Simulation summary

r²SCAN run on intermetallic CaAg5Al7 (Imm2), (110) slab finished: surface energy = 0.98 J m-2
r²SCAN run on Mg16Sb8N23F (P1), (001) slab (remark: may be polar) finished: surface energy = 1.28 J m-2
r2SCAN+rVV10 run on SnGeTe2 (Pm), (10-1) surface finished: surface energy = 0.38 J m-2
r²SCAN run on scandium nickel germanide (ScNi4Ge2) (P42/mnm), (100) slab, non-spin-polarized finished: surface energy = 1.87 J m-2